crystal & space group & method & electronic density of states near the Fermi level (within about 0.4 eV) [states/eV per atom] \\
\hline
MgHfCuZn & Imm2 & HSE06 & 0.316 \\